Relaxed structures from a DFT study of the step Mo(CO)6 → Mo(CO)5* + CO* on bare Cu(111)

They can include metastable forms, forms that only their symmetry keeps from distorting, and reference structures, such as a clean host or a free molecule. Many lattices were held, and may come from another functional. Learned potentials proposed many of the starting structures, and made any amorphous part.

A slab (6 C, 64 Cu, 1 Mo and 6 O atoms), relaxed in r2SCAN+rVV10 with the first 32 atoms held:
77
Lattice="10.07 0 0 -5.035 8.7209 0 0 0 22" pbc="T T F"
Cu 0 1.454 4.75
Cu 2.518 1.454 4.75
Cu 5.035 1.454 4.75
Cu 7.553 1.454 4.75
Cu -1.259 3.634 4.75
Cu 1.259 3.634 4.75
Cu 3.776 3.634 4.75
Cu 6.294 3.634 4.75
Cu -2.517 5.814 4.75
Cu 0 5.814 4.75
Cu 2.517 5.814 4.75
Cu 5.035 5.814 4.75
Cu -3.776 7.994 4.75
Cu -1.259 7.994 4.75
Cu 1.259 7.994 4.75
Cu 3.776 7.994 4.75
Cu 1.259 0.727 6.806
Cu 3.776 0.727 6.806
Cu 6.294 0.727 6.806
Cu 8.811 0.727 6.806
Cu 0 2.907 6.806
Cu 2.517 2.907 6.806
Cu 5.035 2.907 6.806
Cu 7.552 2.907 6.806
Cu -1.259 5.087 6.806
Cu 1.259 5.087 6.806
Cu 3.776 5.087 6.806
Cu 6.294 5.087 6.806
Cu -2.518 7.267 6.806
Cu 0 7.267 6.806
Cu 2.518 7.267 6.806
Cu 5.035 7.267 6.806
Cu 2.484 0.02 8.836
Cu 7.526 0.013 8.837
Cu 10.035 0.013 8.835
Cu 8.78 2.195 8.84
Cu -0.028 4.396 8.824
Cu 2.488 4.378 8.829
Cu 7.519 4.38 8.826
Cu -1.295 6.569 8.84
Cu 1.229 6.567 8.833
Cu 4.999 0.056 8.876
Cu 1.21 2.191 8.861
Cu 3.748 2.202 8.857
Cu 6.268 2.191 8.864
Cu 4.998 4.373 8.867
Cu 6.24 6.543 8.867
Cu 3.761 6.56 8.89
Cu -1.267 3.682 10.828
Cu 1.186 3.666 10.843
Cu -0.039 1.469 10.932
Cu 2.456 1.457 10.857
Cu 7.519 1.468 10.898
Cu 3.656 3.665 10.882
Cu 6.323 3.669 10.858
Cu -2.538 5.858 10.858
Cu -0.047 5.858 10.862
Cu 2.447 5.851 10.86
Cu -3.805 7.994 10.862
Cu -1.306 8.031 10.869
Cu 1.197 8.019 10.853
Cu 3.73 7.997 10.929
Cu 4.989 1.543 11.017
Cu 4.992 5.774 11.023
C 8.807 0.723 12.337
Mo 5.025 3.604 13.187
C 5.109 1.553 13.413
C 2.983 3.575 13.395
C 7.061 3.715 13.399
O 8.715 0.763 13.498
C 4.994 5.647 13.478
O 1.88 3.573 13.725
O -1.908 3.812 13.72
O 5.17 0.478 13.827
O 5.006 6.71 13.923
C 5.02 3.559 15.18
O 5.017 3.531 16.324

A slab (6 C, 64 Cu, 1 Mo and 6 O atoms), relaxed in rev-vdW-DF2 with the first 32 atoms held:
77
Lattice="10.07 0 0 -5.035 8.7209 0 0 0 22" pbc="T T F"
Cu 0 1.454 4.75
Cu 2.518 1.454 4.75
Cu 5.035 1.454 4.75
Cu 7.553 1.454 4.75
Cu -1.259 3.634 4.75
Cu 1.259 3.634 4.75
Cu 3.776 3.634 4.75
Cu 6.294 3.634 4.75
Cu -2.517 5.814 4.75
Cu 0 5.814 4.75
Cu 2.517 5.814 4.75
Cu 5.035 5.814 4.75
Cu -3.776 7.994 4.75
Cu -1.259 7.994 4.75
Cu 1.259 7.994 4.75
Cu 3.776 7.994 4.75
Cu 1.259 0.727 6.806
Cu 3.776 0.727 6.806
Cu 6.294 0.727 6.806
Cu 8.811 0.727 6.806
Cu 0 2.907 6.806
Cu 2.517 2.907 6.806
Cu 5.035 2.907 6.806
Cu 7.552 2.907 6.806
Cu -1.259 5.087 6.806
Cu 1.259 5.087 6.806
Cu 3.776 5.087 6.806
Cu 6.294 5.087 6.806
Cu -2.518 7.267 6.806
Cu 0 7.267 6.806
Cu 2.518 7.267 6.806
Cu 5.035 7.267 6.806
Cu 2.485 0.02 8.872
Cu 7.526 0.015 8.874
Cu 10.035 0.013 8.872
Cu 4.999 0.052 8.914
Cu 1.212 2.19 8.895
Cu 3.75 2.202 8.895
Cu 6.266 2.192 8.904
Cu 8.78 2.192 8.875
Cu -0.028 4.394 8.858
Cu 2.492 4.377 8.866
Cu 4.998 4.376 8.905
Cu 7.516 4.38 8.861
Cu 6.243 6.545 8.904
Cu -1.294 6.567 8.877
Cu 1.229 6.565 8.871
Cu 3.759 6.561 8.932
Cu 2.462 1.46 10.934
Cu -1.27 3.681 10.894
Cu 1.192 3.664 10.911
Cu 6.315 3.668 10.934
Cu 2.452 5.847 10.941
Cu -2.541 5.854 10.938
Cu -0.045 5.854 10.945
Cu -3.804 7.994 10.938
Cu -1.302 8.03 10.949
Cu 1.2 8.018 10.927
Cu -0.034 1.474 11.012
Cu 7.516 1.474 10.98
Cu 3.669 3.663 10.963
Cu 3.733 7.995 11.008
Cu 4.991 1.534 11.111
Cu 4.994 5.778 11.117
C 8.802 0.727 12.425
Mo 5.031 3.603 13.303
C 2.988 3.566 13.538
O 8.723 0.759 13.596
C 5.12 1.551 13.55
C 7.068 3.722 13.562
C 4.999 5.646 13.612
O 1.887 3.559 13.9
O -1.906 3.827 13.922
O 5.184 0.477 13.988
O 5.01 6.707 14.081
C 5.016 3.557 15.298
O 5.006 3.529 16.451

A slab (6 C, 64 Cu, 1 Mo and 6 O atoms), relaxed in PBEsol with the first 32 atoms held:
77
Lattice="10.07 0 0 -5.035 8.7209 0 0 0 22" pbc="T T F"
Cu 0 1.454 4.75
Cu 2.518 1.454 4.75
Cu 5.035 1.454 4.75
Cu 7.553 1.454 4.75
Cu -1.259 3.634 4.75
Cu 1.259 3.634 4.75
Cu 3.776 3.634 4.75
Cu 6.294 3.634 4.75
Cu -2.517 5.814 4.75
Cu 0 5.814 4.75
Cu 2.517 5.814 4.75
Cu 5.035 5.814 4.75
Cu -3.776 7.994 4.75
Cu -1.259 7.994 4.75
Cu 1.259 7.994 4.75
Cu 3.776 7.994 4.75
Cu 1.259 0.727 6.806
Cu 3.776 0.727 6.806
Cu 6.294 0.727 6.806
Cu 8.811 0.727 6.806
Cu 0 2.907 6.806
Cu 2.517 2.907 6.806
Cu 5.035 2.907 6.806
Cu 7.552 2.907 6.806
Cu -1.259 5.087 6.806
Cu 1.259 5.087 6.806
Cu 3.776 5.087 6.806
Cu 6.294 5.087 6.806
Cu -2.518 7.267 6.806
Cu 0 7.267 6.806
Cu 2.518 7.267 6.806
Cu 5.035 7.267 6.806
Cu 2.485 0.019 8.838
Cu 7.527 0.014 8.839
Cu 10.036 0.011 8.835
Cu 8.779 2.193 8.841
Cu -0.028 4.395 8.824
Cu 2.488 4.378 8.829
Cu 7.521 4.38 8.825
Cu -1.295 6.568 8.841
Cu 1.231 6.567 8.835
Cu 5 0.056 8.882
Cu 1.212 2.19 8.86
Cu 3.752 2.2 8.863
Cu 6.268 2.188 8.874
Cu 4.998 4.373 8.88
Cu 6.24 6.54 8.873
Cu 3.764 6.558 8.899
Cu -1.264 3.681 10.829
Cu 1.183 3.665 10.842
Cu -0.039 1.468 10.933
Cu 2.456 1.456 10.861
Cu 7.526 1.464 10.919
Cu 3.64 3.664 10.885
Cu 6.341 3.667 10.861
Cu -2.537 5.856 10.864
Cu -0.045 5.858 10.863
Cu 2.447 5.851 10.865
Cu -3.806 7.992 10.864
Cu -1.304 8.031 10.872
Cu 1.199 8.02 10.857
Cu 3.734 7.997 10.935
Cu 4.991 1.543 11.058
Cu 4.993 5.767 11.07
C 8.813 0.719 12.322
Mo 5.018 3.612 13.137
C 5.067 1.571 13.386
C 2.991 3.606 13.372
C 7.038 3.711 13.408
C 5.011 5.643 13.445
O 8.75 0.745 13.494
O 1.895 3.616 13.75
O -1.943 3.806 13.789
O 5.1 0.508 13.854
O 5.034 6.692 13.941
C 4.994 3.566 15.116
O 4.979 3.537 16.268
